First-principles data

At the harmonic transition-state theory on r2SCAN+rVV10//rev-vdW-DF2 level, Si₂H₆* → SiH₃SiH₂* + H* on Ni/Si-terminated NiSi(111) with 1.9 (Cp) per nm² already adsorbed (surface cell area 1.54 nm²) (remark: the same calculation in rev-vdW-DF2 missed its lab check on clean surfaces' barriers; getting through the layer probably has a higher barrier) shows a 200 °C forward rate constant, log10(k/s⁻¹) of 11.8, a 300 °C forward rate constant, log10(k/s⁻¹) of 11.7, a 400 °C forward rate constant, log10(k/s⁻¹) of 11.6, a log10 of the reverse rate coefficient in s⁻¹ per surface site at 300 °C, for unit coverages of the reacting species of 0.0 and a common logarithm of the reaction probability per surface collision from the gas phase at 300 °C, layer blocking not included of -0.1.